{"formula": "SiO2(101) (α-cristobalite, 4.9 single silanols/nm²)", "case": "band of the bend of OH bonded to Ga and Si (one mode per cell) at the reacting site after the step O-SiMe3* + GaMe3 → O-GaMe2* + SiMe4 (earlier: SiMe3(NMe2) binds at O-H and loses NMe2 as HNMe2), cell area 1.6 nm²", "xc": "DFT-PBEsol", "remark": "not checked against measurements; the product may have lower forms", "surface-normal component of the infrared intensity per cell [km/mol]": 60}
{"formula": "2×1-reconstructed (100) face of silicon with each row consisting of identically oriented NH2–Si–Si–H dimers", "case": "band of the antisymmetric deformation of CH3 bonded to N (mixed with the antisymmetric deformation of CH3 bonded to C; 6 modes per cell) at the reacting site after the step N-H* + Hf(NEtMe)4 → N-Hf(NEtMe)3* + HNEtMe, cell area 1.2 nm²", "xc": "r2SCAN+rVV10", "remark": "not checked against measurements; the product may have lower forms", "surface-normal component of the infrared intensity per cell [km/mol]": 5.6}